## Ga₃In₂BAs₆ [Pm, no. 6]
PET-OMAD-S (machine-learned potential) results
mean atomic volume: 22.7 A^3/atom

## (101̄0) GaPd₂Ba surface [P6₃/mmc, no. 194], 7.6 Å film
HSE06 hybrid DFT results
vacuum work function: 3.01 eV

## NiPd₄Mg₅ [P4/mmm, no. 123]
r2SCAN meta-GGA results
average DOS within approximately ±0.4 eV of the Fermi level: 0.335 states/eV per atom

## MnTiO₄ [Cccm, no. 66], neutral Ti_Mn defect, 36-atom cell, from the pure elements
r2SCAN meta-GGA results
ΔE_f: -3.72 eV

## In₂PSb [P3m1, no. 156], neutral V_In defect (site 5 of 6), 36-atom cell
r2SCAN meta-GGA results
theoretical occupied-unoccupied gap: 0.000 eV

## GaAgSeS [Pc, no. 7]
PBEsol+D3 results
remark: doubtful: it includes the strain energy of another functional's geometry
excess enthalpy over a mechanical mixture of Pna21 AgGaS₂ and Pna21 AgGaSe₂: 1.976 meV atom⁻¹

## Ga₃In₅As₃Sb₅ [Cm, no. 8], neutral V_In defect (site 4 of 5), 32-atom cell
rev-vdW-DF2 results
theoretical occupied-unoccupied gap: 0.000 eV

## GaFeMnV [F4̄3m, no. 216]
PET-OMat-S (machine-learned potential) results
longitudinal sound speed in the polycrystalline material: 6.307 km s⁻¹
polycrystalline shear wave velocity: 3.434 km s⁻¹
elastic Debye temperature θ_D: 498.1 K

## (001) AgBO₂ surface [C2/c, no. 15], 9.5 Å film
HSE12 results
electron affinity (EA): 3.65 eV

## PtAgCu2 [P4/mmm], (110) surface, 7.9 Å film
GGA-PBEsol results
theoretical VBM–CBM gap: 0.00 eV

## SnAgY₂ [P4/mmm, no. 123], Pt_Ag defect, 25% Pt
r2SCAN meta-GGA results
lattice parameter a: 5.048 Å
cell length c: 3.956 Å
average nearest-neighbor distance at the 14-coordinate dopant site: 3.441 Å
atomic volume change ΔΩ/Ω_0: -0.521 %

## ZnCo₂ScGe₂ [P3̄m1, no. 164], Ni_Co defect, 1 in 12
r2SCAN meta-GGA results
substitution energy E_sub: -0.40 eV

## BaMnWO6 [P312], (11-20) surface, 10.2 Å film
HSE06 hybrid DFT results
electron affinity (EA): 4.22 eV

## InNaK₂P₂ [C2/c, no. 15], neutral V_K defect, 24-atom cell
r2SCAN meta-GGA results
theoretical max. energy gap near E_F: 1.638 eV
theoretical occupied-unoccupied gap: 0.000 eV

## (112̄0) ZnCdBa₂O₂S₂ surface [P3m1, no. 156], 6.1 Å film
GGA-PBEsol results
E_surf: 0.53 J/m^2

## CuAgYLa, (110) film, about 8 Å thick
HSE12s results
vacuum work function: 3.09 eV